First-principles data

gas-phase dissociative electron attachment e⁻ + YH(OMe)2 → Y(OMe)2⁻ + H by PBE0-D3(BJ)//ωB97X-D3(BJ) (remark: not checked against measurements) → thermochemical threshold E$_{th}$(0 K) 2.05 eV
loss of Cl⁻ from ScCl$_{2}$ on gas-phase electron attachment to leave neutral ScCl by ωB97M-V//ωB97X-D3(BJ) (remark: not checked against measurements; a ground state's spin is unsure; spin-contaminated) → thermochemical threshold E$_{th}$(0 K) 1.38 eV
dissociative electron attachment to gas-phase RhI$_{4}$ yielding RhI$_{3}$⁻ + I by r²SCAN-D4//ωB97X-D3(BJ) (remark: not checked against measurements; a ground state's spin is unsure) → thermochemical threshold E$_{th}$(0 K) -1.93 eV
gas-phase dissociative electron attachment e⁻ + SnMe2Br2 → SnMe2Br⁻ + Br by r²SCAN-D4//ωB97X-D3(BJ) (remark: not checked against measurements) → thermochemical threshold E$_{th}$(0 K) 1.17 eV
gas-phase DEA reaction e⁻ + SiI → Si⁻ + I by CCSD(T)//ωB97X-D3(BJ) (remark: not checked against measurements) → thermochemical threshold E$_{th}$(0 K) 1.55 eV
gas-phase ion-pair dissociation e⁻ + RuF2(CO)4 → RuF(CO)4⁺ + F⁻ + e⁻ by r²SCAN-D4//ωB97X-D3(BJ) (remark: not checked against measurements) → thermochemical threshold E$_{th}$(0 K) 8.41 eV
loss of Cl⁻ from CClI$_{2}$ on gas-phase electron attachment to leave neutral CI$_{2}$ by r²SCAN-D4//ωB97X-D3(BJ) (remark: not checked against measurements) → thermochemical threshold E$_{th}$(0 K) -0.37 eV
the gas-phase dissociative electron attachment e⁻ + Nb(NtBu)Br3 → NbBr3 + NtBu⁻ by PBE0-D3(BJ)//ωB97X-D3(BJ) (remark: not checked against measurements; the double hybrid and the other functionals disagree) → thermochemical threshold E$_{th}$(0 K) 5.31 eV
electron-impact cracking of SbO$_{2}$F gas to SbO$_{2}$⁺ + F + 2e⁻ by CCSD(T)//ωB97X-D3(BJ) (remark: not checked against measurements; a ground state's spin is unsure) → thermochemical threshold E$_{th}$(0 K) 14.14 eV
loss of I⁻ from SiBr$_{2}$I$_{2}$ on gas-phase electron attachment to leave neutral SiBr$_{2}$I by ωB97M-V//ωB97X-D3(BJ) (remark: not checked against measurements) → thermochemical threshold E$_{th}$(0 K) -0.04 eV
gas-phase dissociative ionization e⁻ + Al(C5Me5) → Al⁺ + C5Me5 + 2 e⁻ by ωB97M-V//ωB97X-D3(BJ) (remark: not checked against measurements) → thermochemical threshold E$_{th}$(0 K) 9.55 eV
gas-phase dissociative electron attachment e⁻ + ZrCl4(py) → ZrCl3(py)⁻ (rearranged) + Cl, py: pyridine by PBE0-D3(BJ)//ωB97X-D3(BJ) (remark: not checked against measurements) → thermochemical threshold E$_{th}$(0 K) 2.41 eV